Calculations on an ordered alloy with In on 1 of 16 W sites in W (space group Im-3m) (neutral W15In cell of symmetry Pm-3m, in tension along [100], other stresses relaxed) with r2SCAN yield a strain energy (at 1% tensile strain) of 1.8 meV/atom, a strain energy (at 2.5% tensile strain) of 11.1 meV/atom, a strain energy (at 5% tensile strain) of 41.2 meV/atom, a strain energy (at 7.5% tensile strain) of 85.3 meV/atom, a strain energy (at 10% tensile strain) of 137.2 meV/atom and a strain energy (at 12.5% tensile strain) of 192.3 meV/atom. Calculations on Si2N2O (disilicon dinitride oxide) (space group Cmc2_1, no. 36) (sinoite, cell setting a > b > c, stretched along [001] with the remaining stresses relaxed) with r2SCAN yield a strain energy (at 1% tensile strain) of 1.2 meV/atom, a strain energy (at 2.5% tensile strain) of 7.6 meV/atom, a strain energy (at 5% tensile strain) of 30.2 meV/atom, a strain energy (at 7.5% tensile strain) of 67.3 meV/atom, a strain energy (at 10% tensile strain) of 117.8 meV/atom and a strain energy (at 12.5% tensile strain) of 180.4 meV/atom. Calculations on Re (rhenium) (space group P6_3/mmc, no. 194) (under (0001)[2-1-10] shear, all other stress components relaxed) with r2SCAN (remark: in r2SCAN the structure is unstable, or nearly so, even before it's strained) yield a strain energy (at 1.4% shear strain) of 1.5 meV/atom, a strain energy (at 3.5% shear strain) of 9.2 meV/atom, a strain energy (at 7% shear strain) of 36.5 meV/atom, a strain energy (at 10.5% shear strain) of 80.7 meV/atom, a strain energy (at 12.2% shear strain) of 107.5 meV/atom and a strain energy (at 13% shear strain) of 119.7 meV/atom. With r2SCAN, we obtain for RuSi (ruthenium monosilicide) (space group Pm-3m, no. 221) (under equibiaxial tensile strain in the (110) plane, relaxed along the normal) (remark: run without spin, though a magnetic state lies lower at the highest stress; past the first instability in r2SCAN) a strain energy (at 6% biaxial strain) of 99.7 meV/atom, a strain energy (at 8% biaxial strain) of 166.0 meV/atom, a strain energy (at 10% biaxial strain) of 240.5 meV/atom, a strain energy (at 12% biaxial strain) of 318.8 meV/atom and a strain energy (at 14% biaxial strain) of 397.4 meV/atom. Calculations on CaO (space group Fm-3m) (in tension along [100], other stresses relaxed) with r2SCAN (remark: past the first instability in r2SCAN) yield a strain energy (at 10% tensile strain) of 58.5 meV/atom, a strain energy (at 12.5% tensile strain) of 83.0 meV/atom, a strain energy (at 15% tensile strain) of 108.8 meV/atom, a strain energy (at 17.5% tensile strain) of 135.2 meV/atom, a strain energy (at 20% tensile strain) of 161.6 meV/atom and a strain energy (at 22.5% tensile strain) of 187.5 meV/atom. Calculations on TiAl3 (titanium trialuminide) (space group I4/mmm, no. 139) (tI8 D0₂₂, stretched along [110] under uniaxial stress) with r2SCAN (remark: run without spin, though a magnetic state lies lower at the highest stress) yield a strain energy (at 1% tensile strain) of 1.4 meV/atom, a strain energy (at 2.5% tensile strain) of 8.0 meV/atom, a strain energy (at 5% tensile strain) of 29.4 meV/atom, a strain energy (at 7.5% tensile strain) of 61.2 meV/atom, a strain energy (at 10% tensile strain) of 100.6 meV/atom and a strain energy (at 12.5% tensile strain) of 145.1 meV/atom. Calculations on Be (space group P63/mmc) (in tension along [0001], other stresses relaxed) with r2SCAN yield a strain energy (at 1% tensile strain) of 1.0 meV/atom, a strain energy (at 2.5% tensile strain) of 6.0 meV/atom, a strain energy (at 5% tensile strain) of 22.9 meV/atom, a strain energy (at 7.5% tensile strain) of 46.3 meV/atom, a strain energy (at 10% tensile strain) of 73.2 meV/atom and a strain energy (at 12.5% tensile strain) of 102.1 meV/atom. With r2SCAN, we obtain for BP (boron phosphide) (space group F-43m, no. 216) (under uniaxial tension along [111], all other stress components relaxed) a strain energy (at 15% tensile strain) of 252.2 meV/atom and a strain energy (at 17.5% tensile strain) of 317.1 meV/atom. With r2SCAN, we obtain for AlAs (space group F-43m) (in uniaxial strain normal to (111), lateral lattice held) a strain energy (at 16.5% tensile strain) of 222.6 meV/atom, a strain energy (at 18% tensile strain) of 253.9 meV/atom and a strain energy (at 21% tensile strain) of 313.6 meV/atom. With r2SCAN, we obtain for BaF2 (barium fluoride) (space group Fm-3m, no. 225) (C1 fluorite lattice, fully relaxed shear along [11-2] on the (111) plane) (remark: past the peak, where the crystal may have given way; past the first instability in r2SCAN) a strain energy (at 35.9% shear strain) of 212.0 meV/atom. Calculations on Ru (ruthenium) (space group Fm-3m, no. 225) (compression ∥ [111], all other σ_ij = 0) with r2SCAN (remark: past the first instability in r2SCAN) yield a strain energy (at 16% compressive strain) of 830.5 meV/atom. Calculations on PdSi (palladium monosilicide) (space group Pnma, no. 62) (MnP-type phase, cell edges b < a < c, stretched along [010] with zero transverse and shear stresses) with r2SCAN yield a strain energy (at 1% tensile strain) of 0.4 meV/atom, a strain energy (at 2.5% tensile strain) of 2.6 meV/atom, a strain energy (at 5% tensile strain) of 10.7 meV/atom, a strain energy (at 7.5% tensile strain) of 24.4 meV/atom, a strain energy (at 10% tensile strain) of 42.8 meV/atom and a strain energy (at 12.5% tensile strain) of 65.9 meV/atom. With r2SCAN, we obtain for ZnS (space group F-43m) (in tension along [110], other stresses relaxed) a strain energy (at 1% tensile strain) of 0.7 meV/atom, a strain energy (at 2.5% tensile strain) of 3.8 meV/atom, a strain energy (at 5% tensile strain) of 14.2 meV/atom, a strain energy (at 7.5% tensile strain) of 30.2 meV/atom, a strain energy (at 10% tensile strain) of 50.9 meV/atom and a strain energy (at 12.5% tensile strain) of 75.3 meV/atom. Calculations on BeO (beryllium oxide) (space group P6_3mc, no. 186) (wurtzite-type, sheared along [2-1-10] on (0001) with the remaining stresses relaxed to zero) with r2SCAN yield a strain energy (at 1.4% shear strain) of 0.6 meV/atom, a strain energy (at 3.5% shear strain) of 3.8 meV/atom, a strain energy (at 7% shear strain) of 15.2 meV/atom, a strain energy (at 10.5% shear strain) of 33.7 meV/atom, a strain energy (at 14% shear strain) of 58.8 meV/atom and a strain energy (at 17.5% shear strain) of 89.4 meV/atom. Calculations on FeAl (iron monoaluminide) (space group Pm-3m, no. 221) (under uniaxial tension along [100], all other stress components relaxed) with r2SCAN (remark: a lower, probably false magnetic state was set aside; run without spin, though a magnetic state lies lower at the highest stress; past the first instability in r2SCAN) yield a strain energy (at 7.5% tensile strain) of 34.3 meV/atom, a strain energy (at 10% tensile strain) of 58.2 meV/atom, a strain energy (at 12.5% tensile strain) of 86.7 meV/atom, a strain energy (at 15% tensile strain) of 119.2 meV/atom, a strain energy (at 17.5% tensile strain) of 155.4 meV/atom and a strain energy (at 20% tensile strain) of 192.7 meV/atom. Calculations on ZrB2 (zirconium diboride) (space group P6/mmm, no. 191) (structure type AlB2, tensile axis ∥ [2-1-10], other σ_ij = 0) with r2SCAN (remark: past the first instability in r2SCAN) yield a strain energy (at 27.5% tensile strain) of 724.2 meV/atom, a strain energy (at 30% tensile strain) of 813.6 meV/atom and a strain energy (at 32.5% tensile strain) of 901.2 meV/atom. Calculations on Ga2O3 (gallium oxide) (space group C2/m, no. 12) (β-gallia structure, lattice parameters b < c < a, monoclinic angle 104°, compressed in the [001] direction with transverse and shear stresses relaxed) with r2SCAN (remark: past the first instability in r2SCAN) yield a strain energy (at 12% compressive strain) of 124.9 meV/atom, a strain energy (at 14% compressive strain) of 174.8 meV/atom, a strain energy (at 16% compressive strain) of 235.9 meV/atom, a strain energy (at 18% compressive strain) of 309.9 meV/atom, a strain energy (at 20% compressive strain) of 399.0 meV/atom and a strain energy (at 22% compressive strain) of 505.7 meV/atom. With r2SCAN, we obtain for HfO2 (hafnium oxide) (space group Pca2_1, no. 29) (polar orthorhombic, shortest axis b and longest a, tensile loading along [001] with the other five stress components relaxed) a strain energy (at 9.4% tensile strain) of 98.6 meV/atom, a strain energy (at 9.7% tensile strain) of 104.0 meV/atom and a strain energy (at 10% tensile strain) of 109.2 meV/atom. Calculations on GaSb (gallium antimonide) (space group F-43m, no. 216) (under (110)[001] shear, all other stress components relaxed) with r2SCAN yield a strain energy (at 1.4% shear strain) of 0.8 meV/atom, a strain energy (at 3.5% shear strain) of 4.8 meV/atom, a strain energy (at 7% shear strain) of 19.1 meV/atom, a strain energy (at 10.5% shear strain) of 42.8 meV/atom, a strain energy (at 14% shear strain) of 75.5 meV/atom and a strain energy (at 17.5% shear strain) of 116.2 meV/atom. Calculations on GaN (gallium nitride) (space group F-43m, no. 216) (under (111)[1-10] shear, all other stress components relaxed) with r2SCAN yield a strain energy (at 38.5% shear strain) of 334.2 meV/atom and a strain energy (at 42% shear strain) of 378.3 meV/atom. With PBEsol, we obtain for Co (cobalt) (space group Fm-3m, no. 225) (under uniaxial tension along [100], all other stress components relaxed) a strain energy (at 1% tensile strain) of 0.7 meV/atom, a strain energy (at 2.5% tensile strain) of 4.2 meV/atom, a strain energy (at 5% tensile strain) of 16.2 meV/atom, a strain energy (at 7.5% tensile strain) of 35.3 meV/atom, a strain energy (at 10% tensile strain) of 61.4 meV/atom and a strain energy (at 12.5% tensile strain) of 95.0 meV/atom. Calculations on ordered Al-for-In substitution (1 per 8 In sites) in InP (indium phosphide) (space group F-43m, no. 216) (neutral In7AlP8 supercell, space group F-43m, (111)[11-2] shear, all other stress components relaxed) with r2SCAN yield a strain energy (at 1.4% shear strain) of 0.4 meV/atom, a strain energy (at 3.5% shear strain) of 2.6 meV/atom, a strain energy (at 7% shear strain) of 10.1 meV/atom, a strain energy (at 10.5% shear strain) of 21.8 meV/atom, a strain energy (at 14% shear strain) of 37.3 meV/atom and a strain energy (at 17.5% shear strain) of 55.9 meV/atom. Calculations on WSi2 (tungsten disilicide) (space group I4/mmm, no. 139) (C11b, tension ∥ [111], all other σ_ij = 0) with r2SCAN (remark: past the first instability in r2SCAN) yield a strain energy (at 12.5% tensile strain) of 246.0 meV/atom, a strain energy (at 15% tensile strain) of 327.7 meV/atom, a strain energy (at 17.5% tensile strain) of 411.5 meV/atom, a strain energy (at 18.1% tensile strain) of 432.3 meV/atom, a strain energy (at 18.8% tensile strain) of 453.2 meV/atom and a strain energy (at 19.4% tensile strain) of 473.9 meV/atom. With PBEsol, we obtain for Ni3Al (trinickel aluminide) (space group Pm-3m, no. 221) (Cu₃Au-type, simple shear on the (111) plane in the [1-10] direction, other stress components relaxed) a strain energy (at 17.5% shear strain) of 46.4 meV/atom, a strain energy (at 19.2% shear strain) of 52.7 meV/atom and a strain energy (at 21% shear strain) of 58.8 meV/atom.